{"compound": "Fe2TeS6", "space_group": "P4_2/mnm", "system": "at 5 GPa", "method": "PET-OMat-S (machine-learned potential)", "cell volume per atom [A^3/atom]": 18}